crystal & symmetry & method & result \\
\hline
Al$_{3}$Cu$_{2}$IrSc$_{3}$ & P$\bar{6}$2m & r2SCAN & optical reflectivity R at 450 nm 43 %; optical reflectivity R at 550 nm 51 %; optical reflectivity R at 633 nm 52 %; optical reflectivity R at 650 nm 50 % \\
K2CoS2 & Ibam & r2SCAN+rVV10 & B/G 2.47; v$_{l}$ 4.27 km/s; v$_{t}$ 2.19 km/s; v$_{m}$ 2.45 km/s; T$_{Debye}$ 250 K; κ$_{min}$ 0.56 W/m-K \\
Na2CrBr4 & C2/m & r2SCAN+U+rVV10 shifted to the HSE06 gap & long-wavelength refractive index 1.73; clamped-ion dielectric permittivity ε(∞) 3.01; refractive index n (λ = 589 nm) 1.77; birefringence Δn at long wavelengths 0.063; optical anisotropy Δn (589 nm) 0.070; ν$_{d}$ 29 \\
O$_{2}$Y & P$\bar{1}$ & r2SCAN & first-neighbor distance r(O–O) 1.34 angstrom; distance between the nearest yttrium and oxygen atoms 2.20 angstrom \\
MgO$_{4}$PtZn & Imma & r2SCAN & Zn 3d PDOS per atom integrated over occupied states 9.9; barycentre of the filled part of the Zn 3d band referenced to the valence band edge E$_{v}$ -5.32 eV; Pt 5d PDOS per atom integrated over occupied states 7.7; barycentre of the filled part of the Pt 5d band referenced to the valence band edge E$_{v}$ -3.99 eV; O 2p PDOS per atom integrated over occupied states 5.2; barycentre of the filled part of the O 2p band referenced to the valence band edge E$_{v}$ -3.85 eV \\
CoPdRh$_{6}$ & C2/m & r2SCAN & principal component of the electric field gradient at the cobalt site 1.78 ×10²¹ V/m²; EFG asymmetry parameter η at the Co site 0.54; size of the Co NMR quadrupolar coupling C$_{Q}$ 18.1 MHz; highest nuclear quadrupole resonance frequency of cobalt 3.76 MHz; principal component of the electric field gradient at the palladium site 1.01 ×10²¹ V/m²; EFG asymmetry parameter η at the Pd site 0.27 \\
Al(OH)$_{2}$Cl·2H$_{2}$O & C2/c & r2SCAN+rVV10 & Cl 3p PDOS per atom integrated over occupied states 5.6; barycentre of the filled part of the Cl 3p band referenced to the valence band edge E$_{v}$ -0.54 eV \\
NbNpO$_{6}$Rb$_{2}$ & Fm$\bar{3}$m & r2SCAN shifted to the HSE06 gap & long-wavelength refractive index 2.18; clamped-ion dielectric permittivity ε(∞) 4.76; refractive index n (λ = 589 nm) 2.27; direct absorption onset at α = 1 μm⁻¹ 3.00 eV; calculated optical absorption onset relative to E$_{g}$ 0.47 eV; direct absorption onset at α = 10 μm⁻¹ 3.19 eV \\